First-principles data

NiTa2O6 (P4_2/mnm, No. 136), cobalt substitutional on nickel (Co_Ni), 1 in 4 by PBEsol+DMFT => maximum PM-phase persistent d-shell moment 2.843 μB, max. d-shell μ_inst 2.875 μB
Ti4AlC2O (Amm2, No. 38) by PBEsol+DMFT => maximum PM-phase persistent d-shell moment 0.085 μB, max. d-shell μ_inst 1.549 μB, effective mass enhancement 1.144
RhCoPt2 (R-3m), (11-20) surface, 5.4 Å film by PBEsol+DMFT => maximum PM-phase persistent d-shell moment 1.628 μB, max. d-shell μ_inst 1.928 μB, effective mass enhancement 2.900
L12 CrPt3 (Pm-3m, No. 221) by PBEsol+DMFT => maximum PM-phase persistent d-shell moment 3.504 μB, max. d-shell μ_inst 3.752 μB
Cr3Au5 (Cmmm) by PBEsol+DMFT (remark: not the ground state) => maximum PM-phase persistent d-shell moment 4.494 μB, max. d-shell μ_inst 4.556 μB
MnSnS3 (P2_1/m, No. 11) by PBEsol+DMFT => maximum PM-phase persistent d-shell moment 4.324 μB, max. d-shell μ_inst 4.389 μB
Ru5Co3 (P3m1, No. 156) by PBEsol+DMFT => maximum PM-phase persistent d-shell moment 0.661 μB, max. d-shell μ_inst 1.617 μB
Fe3PtN (R-3m, No. 166), phosphorus substitutional on nitrogen (P_N), 1 in 7 by PBEsol+DMFT => maximum PM-phase persistent d-shell moment 2.175 μB, max. d-shell μ_inst 2.581 μB